Calculated properties

formula & space group & case & method & remark & result & observed \\
\hline
Na2AuP & Cmcm & temperature: 600, bands: hse06, carriers: electrons, doping: 19 & perturbation theory (r²SCAN) & - & clamped-ion permittivity ε$_{∞}$ used for AMSET transport calculations 11.3 & - \\
Mo$_{2}$Tc & No. 131 & - & r²SCAN+rVV10 & - & mean atomic volume 15.2 Å^3/atom & - \\
Ba$_{2}$AlTaO$_{6}$ (barium aluminum tantalate) & No. 225 & - & HSE06 hybrid DFT & - & computed electronic band gap 5.23 eV & - \\
K$_{2}$TaSbO$_{6}$ & No. 123 & - & HSE06 hybrid DFT & - & computed minimum direct band gap 3.19 eV; theoretical density 6.33 g cm⁻³; signed distance to the hull of all other phases (positive above) 47 meV/atom & - \\
MgCd$_{2}$Sb$_{2}$ & No. 142 & - & r²SCAN+rVV10 & - & magnetic moment per atom 0.00 μB per atom & - \\
orthorhombic lanthanum scandate & No. 62 & - & r2SCAN meta-GGA & - & theoretical density 5.78 g cm⁻³; signed distance to the hull of all other phases (positive above) -63 meV/atom; cohesive energy E$_{c}$ 7.13 eV atom⁻¹ & density 5.786 g/cm³ (perovskite, from unit-cell volume) \\
Zn$_{2}$MnO$_{3}$ & No. 36 & temperature: 300, mass of: Mn, mass: 65.4 & Boltzmann equation in r²SCAN, with Mn's mass set to 65.4 & without scattering by spins & r2SCAN lattice thermal conductivity κ$_{lat}$ in the b direction at 300 K from the Boltzmann transport equation with one element's mass altered 15.59 W m-1 K-1; lattice thermal conductivity along the c axis at 300 K (BTE, r2SCAN, one element's mass modified) 20.56 W m-1 K-1 & - \\
Li$_{4}$Si$_{2}$H & No. 12 & - & r2SCAN meta-GGA & - & theoretical density 1.54 g cm⁻³; signed distance to the hull of all other phases (positive above) -3 meV/atom; cohesive energy E$_{c}$ 2.88 eV atom⁻¹; DOS at the Fermi level 0.07 per eV per atom & - \\
Mg$_{3}$Zn(O$_{2}$)$_{4}$ & No. 148 & - & r2SCAN meta-GGA & - & electronic dielectric permittivity ε$_{el}$ (r2SCAN meta-GGA) 3.07 & - \\
Cs2Te2S & Pnma & - & r2SCAN meta-GGA & - & mean atomic volume 41.9 Å^3/atom & - \\
MoSe$_{2}$ (molybdenum diselenide) & No. 157 & (0001) facet & r²SCAN+rVV10 & perhaps lowered by a distortion & surface formation energy 0.23 J m⁻² & - \\
Te$_{8}$S & No. 5 & temperature: 600, bands: hse06, carriers: holes, doping: 19 & perturbation theory (r²SCAN) & - & clamped-ion permittivity ε$_{∞}$ used for AMSET transport calculations 16.9 & - \\
CsZn2Sb2 & I4/mmm & spin-orbit: if heavy & the Boltzmann equation for a metal (r²SCAN, scaled by Ziman's formula, with PBEsol's spin-orbit correction) & - & ρ$_{ph}$(77 K) from Ziman's formula (r2SCAN, with any SOC correction) 8.18 μΩ-cm & - \\
PtSnS & P213 & - & r2SCAN meta-GGA & - & magnetic moment per atom 0.00 μB per atom & - \\
ScAlB4 & Cmmm & spin-orbit: if heavy & r2SCAN meta-GGA & - & r2SCAN resistivity of a square wire of width 8 nm at 300 K, including any spin-orbit correction 16.7 μΩ-cm & - \\
Li$_{2}$LuYFe$_{2}$H$_{12}$ & No. 115 & - & r2SCAN meta-GGA & - & r2SCAN-BTE phonon thermal conductivity at 300 K, maximised over all directions 5.28 W m-1 K-1 & - \\
PdGe$_{2}$O$_{6}$ & No. 162 & - & r2SCAN meta-GGA & - & magnetic moment per atom 0.00 μB per atom & - \\
SiB$_{4}$CP$_{4}$ & No. 160 & - & r2SCAN meta-GGA & - & formation energy -0.39 eV atom⁻¹ & - \\
InTa$_{2}$Nb$_{6}$S$_{24}$ & No. 12 & - & r2SCAN meta-GGA & - & photon-energy span of the hyperbolic band 1.39 eV; chroma 11; L* 69; a* -1; b* 11; minimum plasma energy over polarizations 1.27 eV & - \\
Fr$_{4}$SeCl$_{2}$ & No. 65 & - & r²SCAN+rVV10 & - & B$_{0}$ 7 GPa & - \\
Ti3Ru3AsP2 & P-62m & spin-orbit: if heavy & r²SCAN with the coupling to phonons & - & γ (r2SCAN, with SOC correction if any) 30.02 mJ/(mol K²) & - \\
K$_{5}$O & No. 63 & - & r2SCAN meta-GGA & - & mean atomic volume 51.2 Å^3/atom & - \\
TeSe2 & C2 & - & DD-r²SCANH with spin-orbit coupling & - & offset of the lowest direct gap above the band gap computed with DD-r²SCANH 0.04 eV & - \\
La$_{2}$CuAlO$_{6}$ & No. 148 & - & r²SCANh & - & computed electronic band gap 2.15 eV & - \\
TlPbTa$_{3}$TeO$_{10}$F$_{2}$ & No. 19 & - & r2SCAN meta-GGA & - & mean atomic volume 15.6 Å^3/atom & - \\
Sc$_{2}$ReTc$_{3}$ (21$\bar{3}$0) & No. 194 & - & r2SCAN meta-GGA & - & surface formation energy 2.48 J m⁻² & - \\
Cs$_{2}$(NO$_{3}$)(N$_{3}$) & No. 113 & - & r²SCAN+rVV10 & - & theoretical density 3.65 g cm⁻³; signed distance to the hull of all other phases (positive above) 43 meV/atom; cohesive energy E$_{c}$ 4.00 eV atom⁻¹ & - \\
Ta$_{2}$BBi & No. 63 & - & r2SCAN meta-GGA & - & magnetic moment per atom 0.00 μB per atom & - \\
Ag$_{2}$ZnSiO$_{4}$ & No. 7 & - & r2SCAN meta-GGA & - & theoretical density 5.97 g cm⁻³; signed distance to the hull of all other phases (positive above) 15 meV/atom; cohesive energy E$_{c}$ 4.51 eV atom⁻¹ & - \\
Ba2BiO4 & I4/mmm & (101) surface & r2SCAN meta-GGA & - & surface formation energy 0.45 J m⁻² & - \\
Ca$_{2}$Fe$_{3}$Sb(PO$_{4}$)$_{6}$ & No. 146 & - & r²SCAN+U & - & mean atomic volume 12.9 Å^3/atom & - \\
VWO$_{4}$ & No. 65 & - & r²SCAN+U & - & maximum local magnetic moment 1.55 Bohr magnetons; magnetisation μ$_{0M}$ 0.53 T; E(lowest non-FM order) − E(FM) 10 meV per magnetic atom & - \\